Crystal  Functional  new Rh–S bond length in the first product [Å]  Mayer bond order of the first product's new rhodium–sulfur bond  Rh Hirshfeld charge (first product) [e]  H-C distance (new bond, second product) [Å]  Mayer bond order between the newly bonded H and C atoms in the second product
gas-phase protolysis of dicarbonyl(cyclopentadienyl)rhodium(I) with CH₃SH to Rh(CH₃S)(CO)₂ + CpH  ωB97X-D3(BJ)  2.26  0.79  0.16  1.11  0.92